compound; symmetry; system; method; remark; result
ordered BaMgSe0.5S1.5; Pmm2; -; r²SCAN+D3(BJ); -; volume 25.8 Å³ per atom
Ba2GaNbO6; Fm-3m; (111) in-plane biaxial strain of +3%, no out-of-plane cell relaxation; PBEsol; without LO-TO splitting; highest zone-center phonon frequency 702 cm⁻¹
AuCu2Zn; P4/mmm; -; PET-OMat-S (machine-learned potential); -; formation energy -0.12 eV per atom
Ge2BiGaTe5; Cm; at the lattice parameters of Ge2BiSbTe5; HSE06; -; calculated band gap 0.68 eV
ordered Mg0.5Zn0.5O; Cmmm; under 4.5 GPa; PET-MAD-S 1.6 (machine-learned potential); -; "mean lattice thermal conductivity at 300 K 24.59 W/(m K); mean lattice thermal conductivity at 300 K with a single isotope of each element 26.20 W/(m K)"
K2AuI; Fm-3m; -; SevenNet-l3i5 (machine-learned potential); -; lowest optical phonon at the zone centre (negative if imaginary) 37.90 cm⁻¹
ordered Sn0.375Si0.125Ge0.5; Cm; under 2 GPa; r2SCAN; -; lowest optical phonon at the zone centre (negative if imaginary) 33.92 cm⁻¹
LiAgB2S4; I-4; -; PET-OMat-S+D3(BJ) (machine-learned potential); -; "shear modulus (Hill average) 31.28 GPa; Young's modulus (Hill average) 83.94 GPa; highest zone-centre vibration of the computed cell 675.3 cm⁻¹; energy of mixing from LiBS2 and AgBS2 in the I-42d structure 1.183 meV/atom; Poisson's ratio (Hill average) 0.342; longitudinal speed of sound in a polycrystal 5.971 km/s"
InSeO3F; P21/m; -; HSE06; -; calculated band gap 4.41 eV
YCu5Te; P4/mmm; -; PBEsol; -; formation energy 0.14 eV per atom
SbNO; Cc; -; HSE06; -; volume 20.9 Å³ per atom
ordered Cs0.75Rb0.25Br; Cmmm; uniaxially strained by +3% along [001]; r2SCAN; -; calculated band gap 4.82 eV
As2Se3; C2/m; uniaxially strained by -3% along [100]; r²SCAN+D3(BJ); -; "longest distance from As to its first shell of neighbours 2.816 Å; mean transverse strain 0.302 %"
In4AlN2P3; R3m; -; SevenNet-l3i5 (machine-learned potential); -; lowest optical phonon at the zone centre (negative if imaginary) 40.74 cm⁻¹
Ti4AsInN2; P-6m2; at the lattice parameters of Ti4AuInN2; optB88-vdW; -; calculated band gap 0.00 eV
LiNiP; P4/nmm; at the lattice parameters of RhNiP; PBEsol; -; "density of states within about 0.2 eV of the Fermi level 0.659 states/eV per atom; Drude plasma energy (mean over directions) 5.328 eV; Drude plasma energy (in the basal plane) 5.512 eV; Drude plasma energy (along c) 4.938 eV; resistivity times mean free path, ρλ (mean over directions) 7.894 10⁻¹⁶ Ω m²; resistivity times mean free path, ρλ (in the basal plane) 7.029 10⁻¹⁶ Ω m²"